{"compound": "TaCo4Al3", "space_group": "P4/mmm", "method": "PBEsol", "energy of formation [eV per atom]": -0.5}
{"compound": "Hf₂Pt₂Co₂ZnGa", "space_group": "#115", "system": "at p = 4.5 GPa", "method": "PBEsol", "volume [Å³ per atom]": 15}
{"compound": "Cs₃TaS₄", "space_group": "#121", "method": "rSCAN", "computed band gap [eV]": 3.0}
{"compound": "PbCu₃InS₄", "space_group": "#40", "method": "PBEsol", "hole mass (harmonic mean over directions) [m_e]": 0.584, "median energy of the optical transitions [eV]": 3.279}
{"compound": "ordered MgSe₀.₁₂₅Te₀.₈₇₅", "space_group": "#25", "system": "[010] axis strained uniaxially by +3%", "method": "SCAN", "volume [Å³ per atom]": 33}
{"compound": "ScZn3AlO6", "space_group": "R3m", "system": "at 4.5 GPa", "method": "HSE06", "computed smallest direct gap [eV]": 3.959}
{"compound": "C₂H₄N₂S₂", "space_group": "#14", "system": "at p = 2 GPa", "method": "rVV10", "volume [Å³ per atom]": 11}
{"compound": "Ca3ScPt4", "space_group": "P4/mmm", "method": "HSE03", "volume [Å³ per atom]": 20}